Simulation summary

Calculations on the gas-phase dissociative ionization e⁻ + V(NMe2)2 → V(NMe2)⁺ + NMe2 + 2 e⁻ with PBE0-D3(BJ)//ωB97X-D3(BJ) (remark: not checked against measurements) yield a thermodynamic threshold energy at 0 K of 9.24 eV.
With PBE0-D3(BJ)//ωB97X-D3(BJ), we obtain for the gas-phase dissociative ionization e⁻ + Hmmp → (CH3)2COH + CH2OMe⁺ + 2 e⁻ (parent molecule: 1-methoxy-2-methyl-2-propanol) a thermodynamic threshold energy at 0 K of 10.40 eV.
With B2GP-PLYP-D3(BJ)//ωB97X-D3(BJ), we obtain for the dissociative attachment of a free electron to SnH(OH)2 (gas phase, products Sn(OH)2⁻ and H) (remark: not checked against measurements) a thermodynamic threshold energy at 0 K of 0.29 eV.
Calculations on the gas-phase dissociative electron attachment e⁻ + CCl2Br2 → CCl2Br + Br⁻ with B2GP-PLYP-D3(BJ)//ωB97X-D3(BJ) (remark: not checked against measurements) yield a thermodynamic threshold energy at 0 K of -1.03 eV.